Computed values

Am1 Ba2 O6 Os1 (Fm-3m) | DFT-r2SCAN | absorptive part of the interband relative permittivity at 0.5 eV: 6.4 | absorptive part of the interband relative permittivity at 0.75 eV: 4.7 | absorptive part of the interband relative permittivity at 1 eV: 4.2 | absorptive part of the interband relative permittivity at 1.25 eV: 5.0 | absorptive part of the interband relative permittivity at 1.5 eV: 6.1 | absorptive part of the interband relative permittivity at 2 eV: 1.2
Br3 Cd1 Tl1 (Pnma) | DFT-HSE06 | computed minimum direct band gap: 3.64 eV | computed Eg (with SOC): 3.29 eV | computed min. direct gap (incl. SOC): 3.55 eV
NiPdTe3 (Pm) | DFT-r2SCAN | Drude plasma energy ħΩ_p: 3.60 eV | rms electron group velocity at EF: 4.93 ×10⁵ m/s | bulk resistivity × electron mean free path: 20.2 ×10⁻¹⁶ Ω m² | lowest free-carrier plasma energy: 2.57 eV | ħω_p (max): 4.12 eV | ρλ product along the best axis: 16.1 ×10⁻¹⁶ Ω m²
B6 Ge2 O16 Sr3 (P-1) | r2SCAN shifted to the HSE06 gap | E_onset (direct absorption, α = 1/μm): 7.17 eV | computed excess of the optical onset over the energy gap: 0.56 eV | E_onset (direct absorption, α = 10/μm): 7.75 eV | α_dir(589 nm): 0.00 per μm | ideal PCE at 0.5 μm absorber thickness (direct transitions only): 0.0 %
N6 Zn1 (P21/c) | r2SCAN+rVV10 | bulk modulus K: 28 GPa
Be1 O2 Rb2 (C2/m) | DFT-r2SCAN | hole band mass in a direction inclined at 16° to [001]: 4.1 m_e | mh* (16° from a*): 18 m_e | b-axis hole mass mh,b: 26 m_e
Ru5 Ti4 Zn1 (P4/mmm) | DFT-r2SCAN | number of 3d electrons per titanium atom in filled states: 2.8 | band center ε_3d − EF of occupied Ti states: -2.38 eV | number of 4d electrons per ruthenium atom in filled states: 7.5 | band center ε_4d − EF of occupied Ru states: -2.46 eV | number of 3d electrons per zinc atom in filled states: 9.9 | band center ε_3d − EF of occupied Zn states: -6.83 eV
Au9 Y1 Zn3 (C2/m) | DFT-r2SCAN | mean Y Bader volume: 15.6 Å^3 | mean Au Bader volume: 20.2 Å^3 | mean Zn Bader volume: 11.2 Å^3
F12 Li3 Tl1 Zn4 (Im-3) | r2SCAN shifted to the HSE06 gap | long-wavelength refractive index: 1.60 | electronic contribution to the dielectric constant: 2.56 | index of refraction at 589 nm: 1.62 | Abbe value: 49 | E_onset (direct absorption, α = 1/μm): 6.09 eV | computed excess of the optical onset over the energy gap: 0.35 eV
Pt1 Si2 (C2/m) | DFT-r2SCAN | bulk modulus K: 161 GPa
Ag1 Ga1 La1 (Imm2) | DFT-r2SCAN | absorptive part of the interband relative permittivity at 0.5 eV: 39 | absorptive part of the interband relative permittivity at 0.75 eV: 39 | absorptive part of the interband relative permittivity at 1 eV: 36 | absorptive part of the interband relative permittivity at 1.25 eV: 31 | absorptive part of the interband relative permittivity at 1.5 eV: 28 | absorptive part of the interband relative permittivity at 2 eV: 21
LiYbCu2P2 (P-3m1) | DFT-r2SCAN (remark: metallic, and in good metals electrons carry most of the heat) | Pugh's ratio B/G: 1.58 | longitudinal speed of sound: 4.96 km s⁻¹ | shear sound velocity: 2.90 km s⁻¹ | Debye velocity: 3.22 km s⁻¹ | θD: 391 K | minimum phonon thermal conductivity: 1.0 W m-1 K-1